{"formula": "Ca4BiSb3O14", "sg": "C2/m", "xc": "SOGGA11", "energy of mixing ΔE_mix (reference states: Ca2Bi2O7 and Ca2Sb2O7, both in space group Imma) [meV per atom]": 8.271}